Q: What does HSE06 give for HgTa2O6 (space group Pbcn)?
A: The calculated E_g^dir is 4.56 eV.

Task: estimate the HSE06 result for ZrSi2O6 (space group C2/c).
Answer: calculated E_g^dir 6.88 eV

Task: estimate the HSE06+D3 result for InSbO2S (space group Pnma).
Answer: calculated E_g^dir 2.29 eV, calculated fundamental gap including spin–orbit effects 1.86 eV, theoretical density 6.27 g/cm3 and energy relative to the most stable decomposition products 90 meV atom⁻¹

When CuB2O4 (I-42d) is measured, the optical gap is 3.8 eV (onset of charge-transfer absorption; weaker crystal-field absorption at 1.35-2.5 eV).
Task: estimate the r2SCAN result for santarosaite (CuB2O4).
Answer: calculated E_g^dir 1.45 eV

Task: estimate the r²SCAN+rVV10 result for PdBa2H4 (space group Pnma).
Answer: calculated E_g^dir 1.83 eV

Q: What does HSE06 give for BaSiP2 (space group I-42d)?
A: The calculated E_g^dir is 1.51 eV and the calculated fundamental gap including spin–orbit effects is 1.51 eV.

Task: estimate the HSE06 result for LuSeI (space group Pmmn).
Answer: calculated E_g^dir 3.20 eV, theoretical density 5.49 g/cm3 and energy relative to the most stable decomposition products -15 meV atom⁻¹

Q: What does HSE06 give for VOF3 (space group Imm2)?
A: The calculated E_g^dir is 4.85 eV.

Q: What does HSE06 give for NbRbO3 (space group P2/c)?
A: The calculated E_g^dir is 5.13 eV.

Task: estimate the HSE06 result for Zn4Ge5P6Te (space group F-43m).
Answer: calculated E_g^dir 0.57 eV

Q: What does B3LYP give for AlCuTeS (space group Cc)?
A: The calculated E_g^dir is 2.66 eV, the calculated fundamental gap including spin–orbit effects is 2.60 eV, the theoretical density is 4.36 g/cm3 and the energy relative to the most stable decomposition products is 49 meV atom⁻¹.

Task: estimate the HSE06 result for Sn3Pb3Se5S (space group Cm).
Answer: calculated E_g^dir 1.10 eV

Q: What does HSE06 give for CdF2·2H2O (space group I-4m2)?
A: The calculated E_g^dir is 6.20 eV.

Q: What does HSE06 give for CaGeI4 (space group Cmmm)?
A: The calculated E_g^dir is 3.05 eV.

Q: What does r²SCAN+rVV10 give for perovskite MgKF3 (space group Pm-3m)?
A: The calculated E_g^dir is 8.68 eV.

Q: What does HSE06+D3 give for ordered Mg0.75Cd0.25Se (space group Pmn2_1)?
A: The calculated E_g^dir is 3.27 eV, the calculated fundamental gap including spin–orbit effects is 3.13 eV, the theoretical density is 4.03 g/cm3 and the energy relative to the most stable decomposition products is 67 meV atom⁻¹.

Q: What does HSE06 give for NbZrO4 (space group C2/m)?
A: The calculated E_g^dir is 1.36 eV.

Experiment gives B2O3 (Cmc21) a density of 3.11 g/cm³ (B2O3-II).
Task: estimate the HSEsol result for β-B2O3 (space group Cmc2_1).
Answer: calculated E_g^dir 10.88 eV, theoretical density 3.16 g/cm3 and energy relative to the most stable decomposition products -1827 meV atom⁻¹

Q: What does HSE06 give for TcHg10SiSe4S8 (space group P1)?
A: The calculated E_g^dir is 1.23 eV.

Q: What does HSE06 give for FeWGe (space group F-43m)?
A: The calculated E_g^dir is 1.79 eV and the calculated fundamental gap including spin–orbit effects is 0.81 eV.

Task: estimate the HSE06 result for Be3SeS2 (space group Pmn2_1).
Answer: calculated E_g^dir 3.03 eV, calculated fundamental gap including spin–orbit effects 2.98 eV, theoretical density 3.10 g/cm3 and energy relative to the most stable decomposition products 15 meV atom⁻¹

Task: estimate the HSE06 result for ordered K1.5Na0.5Zn6O7 (space group Pm).
Answer: calculated E_g^dir 2.39 eV

Q: What does HSE06 give for Cd4ZnS5 (space group R3m)?
A: The calculated E_g^dir is 2.20 eV and the calculated fundamental gap including spin–orbit effects is 2.17 eV.

Q: What does HSE06 give for BaMo3(OH)S3 (space group P21/m)?
A: The calculated E_g^dir is 0.15 eV.